Simulation summary

The 151Eu Mössbauer parameters of RbEuHgSe₃ [Cmcm, #63] was studied in r2SCAN+rVV10, where its isomer shift at Eu nuclei (EuF₃ standard) equals -4.3 mm/s.